[r2SCAN] Y2La3Cd (space group P4/mmm): density of states N(E) averaged over approximately E_F ± 0.2 eV = 1.387 states/eV per atom, ħω_p (directional average) = 3.014 eV, unscreened plasma energy in the basal plane = 3.501 eV, c-axis Drude plasma frequency = 1.653 eV, ⟨ρλ⟩ (orientational average) = 16.33 10⁻¹⁶ Ω m², product of resistivity and electron mean free path in the ab plane = 12.78 10⁻¹⁶ Ω m²
[PBEsol] TaNbCu3Al3 (space group P4mm), -1.5% biaxial strain in the (001) plane: density of states N(E) averaged over approximately E_F ± 0.2 eV = 0.509 states/eV per atom, energy relative to the unstrained structure = 4.498 meV/atom, direction-averaged in-plane stress σ_ip (positive for tension) = -3.404 GPa